First-principles data

With r2SCAN on r2SCAN+rVV10 geometries, we obtain for a Cl atom (bonded to Si; one of 4 alike) of intact adsorbed Si2Cl6 on bare Ru(0001) (coverage 0.99 per nm²) (remark: at best metastable, as a reacted form is lower) a Bader atomic charge q(Cl) in the electronic ground state of -0.72 e and a max–min spread in initial-state Cl 2p3/2 chemical shifts among like atoms of 0.16 eV. With r2SCAN+rVV10, we obtain for the etch step (*Ge)(*Si)(*SiCl)GeCl + Cl2(g) → (*Si)(*SiCl)GeCl2 + *GeCl (Cl2 breaking the Ge-Ge back bond) on (2×1) Si0.5Ge0.5(100) with one chlorine atom chemisorbed on each atom of the surface dimers (at the Ge that starts bonded to Cl at 2.16, Si at 2.40, Si at 2.47 and Ge at 2.44 Å, whose 2.44 Å bond breaks, 1.22 nm² cell) (remark: one random arrangement of the alloy) an outward dipole moment of the cell at the TS relative to the unreacted surface of -0.20 e Å and a dipole change Δμ per cell along the outward surface normal (adsorbed-product state minus starting surface) of -0.05 e Å. Calculations on the fragmentation of gaseous Ni(OH) into Ni⁻ and OH upon electron attachment with CCSD(T)//ωB97X-D3(BJ) (remark: not checked against measurements; spin-contaminated) yield an Eth (thermochemical, 0 K) of 2.27 eV. With a collision-limit estimate on ωB97M-V//PBE0-D3(BJ), we obtain for the gas-phase reaction Pt(CO)3(SMe2) → Pt(CO)3 + Me2S (remark: not checked against measurements; at the collision or kT/h limit) a log10 of the upper limit to the high-pressure-limit rate constant (s⁻¹) at 200 °C of 13.0. Calculations on the Mn + Fe system (two neutral atoms in free space) (lowest electronic state found, positive when Fe carries the partial positive charge) with scalar-relativistic r2SCAN yield an electric dipole moment at an internuclear distance of 0.2 Å of 0.25 D, an electric dipole moment at an internuclear distance of 0.25 Å of 0.10 D, an electric dipole moment at an internuclear distance of 0.3 Å of 0.05 D, an electric dipole moment at an internuclear distance of 0.35 Å of -2.12 D, an electric dipole moment at an internuclear distance of 0.4 Å of -1.25 D and an electric dipole moment at an internuclear distance of 0.45 Å of -0.77 D. Calculations on an adlayer of atomic C on Al-terminated θ-CuAl2(001) (1.46 nm² cell) with rev-vdW-DF2 (remark: lies above a mixture of thinner and denser layers in rev-vdW-DF2) yield a WF at 2.7 per nm² of 4.09 eV and a q_Bader per adsorbate (average, 2.7 nm⁻²) of -2.66 e. Calculations on RhF3/Rh(111) with rev-vdW-DF2 (remark: this method missed its lab check on binding energies; some starts fell apart, so it may be short-lived) yield a Gibbs adsorption energy within the harmonic approximation at 200 °C and 10 Pa of -2.32 eV, a Gibbs adsorption energy within the harmonic approximation at 300 °C and 10 Pa of -2.05 eV and a Gibbs adsorption energy within the harmonic approximation at 400 °C and 10 Pa of -1.77 eV. With ωB97M-V//ωB97X-D3(BJ), we obtain for the gas-phase dissociative electron attachment e⁻ + tBuNH2 → NHtBu + H⁻ (parent molecule: tert-butylamine) (remark: not checked against measurements) an Eth (thermochemical, 0 K) of 3.49 eV. With PBE0-D3(BJ)//ωB97X-D3(BJ), we obtain for the gas-phase ion-pair formation e⁻ + SiMeBr3 → SiBr3⁻ + CH3⁺ + e⁻ (remark: not checked against measurements) an Eth (thermochemical, 0 K) of 10.70 eV. Calculations on Co/Si-terminated CoSi(100) with one Si atom in the outermost plane replaced by Ni with RPBE on rescaled rev-vdW-DF2 geometries (remark: the same calculation in rev-vdW-DF2 missed its lab check on pure metals; magnetic, but relaxed without spin) yield a segregation energy E_seg with respect to the same type of site at a depth of 4.4 Å (negative if this site is favoured) of 0.06 eV. With harmonic transition-state theory on optB88-vdW//rev-vdW-DF2, we obtain for the conversion of adsorbed ScBr3 and adsorbed hydrogen into adsorbed ScBr2 and adsorbed HBr on Al/Sc-terminated Al3Sc(111) (remark: the same calculation in rev-vdW-DF2 missed its lab check on barriers; no saddle, and the path may rise further) a log10(kf/s⁻¹) at 200 °C, per site at unit coverages of -13.9, a log10(kf/s⁻¹) at 300 °C, per site at unit coverages of -8.8 and a log10(kf/s⁻¹) at 400 °C, per site at unit coverages of -5.3. Calculations on a freestanding (101)-oriented tetragonal ZrO2 (P42/nmc) thin film with a thickness of 8 cation layers (hkl in the 3.6 × 3.6 × 5.2 Å cell setting, O → 2 F substitution at a coverage of 4 per 45 Å² on each surface) with PBEsol on r2SCAN+rVV10 geometries (remark: not checked against measurements) yield an E(parent bulk) − E(monoclinic P21/c bulk) of 78.7 meV per cation. With PBEsol on HSE06 geometries, we obtain for Al on Si's site next to C on N's site in β-Si3N4 [P63/m] (charge +1, spin 1/2, on the N site with 3 Si at a mean 1.73 Å, about C1 symmetry) a spin population summed over all Al atoms of 0.06 electrons, a spin population summed over all C atoms of 0.49 electrons, a spin population summed over all N atoms of 0.38 electrons and a spin population summed over all Si atoms of 0.06 electrons. Calculations on an O atom (bonded to 1 Ga and 2 Zn; 3.68 Å from the defect) at an O vacancy holding two H (charge 0; as two H on metals; the missing O was bonded to 2 Ga and 1 Zn; nearest metals Ga at 1.8 Å, Zn at 1.9 Å, Ga at 2.2 Å, Zn at 3.2 Å and Ga at 3.2 Å) in a-GaZnO (Ga:Zn = 1:1) with LAK on r2SCAN geometries (remark: such values missed their lab check; a learned potential made the glass) yield a ¹⁷O quadrupolar coupling constant C_Q of 5.20 MHz. Calculations on the P(NCO)2⁺ + NCO + 2e⁻ channel in electron ionization of gas-phase P(NCO)3 with PBE0-D3(BJ)//ωB97X-D3(BJ) (remark: not checked against measurements) yield an Eth (thermochemical, 0 K) of 11.47 eV. With r2SCAN+rVV10, we obtain for the etch step (*Si)2SiCl2 + F(g) → (*Si)SiCl2F + *Si• (F• breaking the Si-Si back bond; once the site has reacted with 1 Cl2) on Si(111):Cl with one Cl per top Si (1.15 nm² surface cell) (remark: an adsorbed atom starts beneath the surface; includes the strain of a crowded layer) a ZPE correction to the adsorption energy before reaction of 0.02 eV.